Computed values

* amorphous InGaZnO₄ quenched at 3 K/ps, O atom (bonded to 1 In, 2 Ga and 1 Zn; 3.93 Å from the defect) at interstitial H (charge +1; as a hydroxyl; nearest metals Ga at 2.3 Å, In at 2.5 Å, In at 2.8 Å, In at 3.1 Å and Zn at 3.2 Å): DFT-r2SCAN (remark: not checked against measurements; a learned potential made the glass; without the cell's charged background, about 0.2 eV higher per unit of positive charge; with the core hole its sign may differ) O 1s XPS binding energy shift (initial-state approximation) referenced to the mean of all O sites in the defect-free film -0.31 eV, initial-state O 1s core-level shift (CLS) from the same atom's binding energy in the pristine structure 0.04 eV
* amorphous mixed oxide of indium, gallium and zinc in the atomic proportions 5:1:3, O atom (bonded to 2 In and 1 Zn; to 2 In and 2 Zn without the defect; 3.19 Å from the defect) at an O vacancy (charge +2; the missing O was bonded to 3 In and 1 Zn; nearest metals In at 2.3 Å, In at 2.3 Å, Zn at 2.6 Å, In at 2.6 Å and In at 3.7 Å): DFT-r2SCAN (remark: not checked against measurements; a learned potential made the glass; without the cell's charged background, about 0.2 eV higher per unit of positive charge; with the core hole its sign may differ) O 1s XPS binding energy shift (initial-state approximation) referenced to the mean of all O sites in the defect-free film -0.27 eV, initial-state O 1s core-level shift (CLS) from the same atom's binding energy in the pristine structure -0.15 eV